DFT results

We ran r2SCAN, an upper bound on AlMg<sub>2</sub>CuSe<sub>4</sub> (space group I-42m) and found that its energy gain from the polar distortion is 0.0 meV per atom and its polarisation reversal barrier is 0.0 meV per atom.
When GaY<sub>3</sub>O<sub>6</sub> (space group Cmc2<sub>1</sub>) is calculated with r2SCAN+rVV10, an upper bound, the energy gain from the polar distortion is 216.9 meV per atom and the polarisation reversal barrier is 216.9 meV per atom.